| formula | symmetry | case | experiment | method | result |
|---|---|---|---|---|---|
| In6P5As | P-4m2, No. 115 | - | - | GFN1-xTB (tight binding) | lowest Γ-point phonon frequency excluding acoustic modes (imaginary reported as negative) 31.49 cm⁻¹ |
| ordered Ge0.375Si0.625 | Amm2, No. 38 | biaxially strained by +2% in the (100) plane, cell otherwise fixed | - | DFT-PBEsol | lowest Γ-point phonon frequency excluding acoustic modes (imaginary reported as negative) 78.27 cm⁻¹ |
| hexagonal tantalum diboride | - | - | - | DFT-PBEsol | lowest Γ-point phonon frequency excluding acoustic modes (imaginary reported as negative) 412.9 cm⁻¹ |
| Al2AsSb | P3m1 | +4.5% uniaxial strain along [1-100], other dimensions held | - | DFT-PBE | lowest Γ-point phonon frequency excluding acoustic modes (imaginary reported as negative) 55.07 cm⁻¹ |
| ordered Ba0.5Sr0.5Si2 | P-3m1, No. 164 | - | - | PET-OMat-S (machine-learned potential) | lowest Γ-point phonon frequency excluding acoustic modes (imaginary reported as negative) 85.75 cm⁻¹ |
| ZrTi7Si8 | Pmmm | - | - | PET-MAD-S 1.6 (machine-learned potential) | lowest Γ-point phonon frequency excluding acoustic modes (imaginary reported as negative) -47.76 cm⁻¹ |
| Bi2TiAlO6 | R3 | - | - | SevenNet-l3i5 (machine-learned potential) | lowest Γ-point phonon frequency excluding acoustic modes (imaginary reported as negative) 57.66 cm⁻¹ |
| Ru2Ni | C2/m, No. 12 | - | - | MACE-MPA-0 (machine-learned potential) | lowest Γ-point phonon frequency excluding acoustic modes (imaginary reported as negative) 118.7 cm⁻¹ |
| Ta2O5 | Cmmm | +2.25% biaxial strain in the (001) plane, other dimensions held | unstrained Ta2O5 (phase not stated): electronic permittivity 4.84 (from refractive index squared), refractive index 2.24 (single crystal, at 514.5 nm) | revPBE | lowest Γ-point phonon frequency excluding acoustic modes (imaginary reported as negative) -109.9 cm⁻¹; ε∞ (isotropic average) 5.401; direction-averaged n(0) 2.324 |
| In2AlAs3 | I-4m2, No. 119 | - | - | PET-OMat-S (machine-learned potential) | lowest Γ-point phonon frequency excluding acoustic modes (imaginary reported as negative) 52.88 cm⁻¹ |
| Sr2PtSeO6 | C2/m, No. 12 | fixed Sr2PtTeO6 cell | - | DFT-PBEsol | lowest Γ-point phonon frequency excluding acoustic modes (imaginary reported as negative) 76.13 cm⁻¹; ε∞ (isotropic average) 4.011; direction-averaged n(0) 2.003 |
| CsBa2AsBr2 | P-6m2, No. 187 | biaxially strained by +1.5% in the (0001) plane, cell otherwise fixed | - | DFT-PBE | lowest Γ-point phonon frequency excluding acoustic modes (imaginary reported as negative) 25.54 cm⁻¹ |
| YTlO3 | R32, No. 155 | - | - | SevenNet-0 (machine-learned potential) | lowest Γ-point phonon frequency excluding acoustic modes (imaginary reported as negative) 94.57 cm⁻¹ |
| WSiC2 | P63mc | +3% biaxial strain in the (0001) plane, other dimensions held | - | DFT-PBE | lowest Γ-point phonon frequency excluding acoustic modes (imaginary reported as negative) 54.25 cm⁻¹ |
| In3Al2N4Sb | Cm, No. 8 | - | - | DFT-PBEsol | lowest Γ-point phonon frequency excluding acoustic modes (imaginary reported as negative) 63.64 cm⁻¹ |
| orthorhombic chromium monoboride | - | under uniaxial strain of +2% in the [010] direction, other dimensions fixed | - | DFT (r2SCAN) | lowest Γ-point phonon frequency excluding acoustic modes (imaginary reported as negative) 273.1 cm⁻¹ |
| SrHfO3 (strontium hafnate) | Imma, No. 74 | uniaxial strain ε = +1% along [100] | - | DFT-PBEsol | lowest Γ-point phonon frequency excluding acoustic modes (imaginary reported as negative) 64.41 cm⁻¹; ε∞ (isotropic average) 4.433; direction-averaged n(0) 2.105 |
| YInP2 | P4/mmm | - | - | rVV10 | lowest Γ-point phonon frequency excluding acoustic modes (imaginary reported as negative) 38.28 cm⁻¹ |
| AlNi2Cu2 | R-3m | - | - | PET-OMat-S (machine-learned potential) | lowest Γ-point phonon frequency excluding acoustic modes (imaginary reported as negative) 81.73 cm⁻¹ |
| GaSc3N4 | P-43m | - | - | PET-OMat-S (machine-learned potential) | lowest Γ-point phonon frequency excluding acoustic modes (imaginary reported as negative) 201.5 cm⁻¹ |
| ZrTiN2 | P4/mmm | -0.5% uniaxial strain along [001] | - | PET-OMat-S (machine-learned potential) | lowest Γ-point phonon frequency excluding acoustic modes (imaginary reported as negative) 217.3 cm⁻¹ |
| Ru2GeSi | Fm-3m | - | - | SevenNet-l3i5 (machine-learned potential) | lowest Γ-point phonon frequency excluding acoustic modes (imaginary reported as negative) 149.2 cm⁻¹ |
| SC16 aluminum arsenide | - | - | - | PET-OMat-S (machine-learned potential) | lowest Γ-point phonon frequency excluding acoustic modes (imaginary reported as negative) 82.17 cm⁻¹ |
| SnPtS4 | P2/m, No. 10 | under biaxial strain of +0.5% in the (100) plane | - | PBE+D3(BJ) | lowest Γ-point phonon frequency excluding acoustic modes (imaginary reported as negative) 100.6 cm⁻¹ |